Within r²SCAN+SOC, the (11-20) surface of CaHgO2 (R-3m) (7.1 Å film) is found to have an E_vac − E_CBM of 2.28 eV.
AlGaPAs (I-4m2) was studied in GFN1-xTB (tight binding) (remark: doubtful: the cell and its end members may not have kept one structure), where its ΔE_mix vs. P4/mmm Al2PAs and P4/mmm Ga2PAs equals -38.55 meV atom⁻¹.
The (110) surface of SrGaSb (Pnma) (8.3 Å film) was studied in vdW-DF2, where its electronic density of states near the Fermi level (within about 0.2 eV) equals 0.213 states/eV per atom.
The (10-11) surface of YScO3 (R-3) (18.2 Å film) was studied in HSE06 hybrid DFT, where its mean nearest-neighbour distance equals 2.078 angstrom, its z_max − z_min of the slab's atomic positions equals 17.52 angstrom and its closest atom–atom distance equals 1.930 angstrom.